First-principles data

* BaMg2Bi2(01-11) surface (P-3m1): r2SCAN+rVV10 valence band maximum below the vacuum level 3.84 eV
* B37N35(010) surface (Cm): r²SCAN valence band maximum below the vacuum level 6.03 eV
* CsCuThSe3(010) surface (Cmcm): r²SCAN valence band maximum below the vacuum level 2.62 eV
* PbSb2O6-type CaSb2O6(0001) surface (P-31m): r²SCAN valence band maximum below the vacuum level 5.69 eV
* tetragonal BiOI(001) surface: r2SCAN+D4 valence band maximum below the vacuum level 6.58 eV
* MgGa2SeS3(001) surface (Pnma): r2SCAN+rVV10 valence band maximum below the vacuum level 6.28 eV
* Mg4Zn3O7(10-10) surface (P6_3): r²SCAN valence band maximum below the vacuum level 6.14 eV
* ordered BeSe0.5S0.5(102) surface (I-42d): r2SCAN+rVV10 valence band maximum below the vacuum level 6.48 eV
* LaCuO2(10-1) surface (P2_1/m): r2SCAN+U+rVV10 valence band maximum below the vacuum level 4.11 eV
* Ho2W3O12(01-12) surface (R-3c): r²SCAN (remark: 4f levels left out) valence band maximum below the vacuum level 8.32 eV
* TlSmS2(0001) surface (R-3m): r2SCAN+rVV10 (remark: 4f levels left out) valence band maximum below the vacuum level 4.56 eV
* LuHf2Pt3SnGeBi(100) surface (C222_1): r²SCAN valence band maximum below the vacuum level 3.99 eV
* LiGaSi2O6(110) surface (C2/c): r²SCAN valence band maximum below the vacuum level 7.99 eV
* GaAl3O6 (P21/c), (100) surface: r²SCAN valence band maximum below the vacuum level 7.19 eV
* Al2(TeO3)3(10-11) surface (P6_3/m): r2SCAN+rVV10 valence band maximum below the vacuum level 6.82 eV
* BeIn2S4(100) surface (I-4): r²SCAN valence band maximum below the vacuum level 6.51 eV